First-principles data

Formula; Case; Functional; Remark; Shortest adsorbate-to-substrate I–Ru bond distance [Å]
atomic I on C2H5-precovered Ru(0001) (4.9 C2H5/nm²); 1.02 nm² surface supercell; rev-vdW-DF2; "the layer has a lower arrangement that the search missed; the search may have missed a lower arrangement of the layer"; 2.73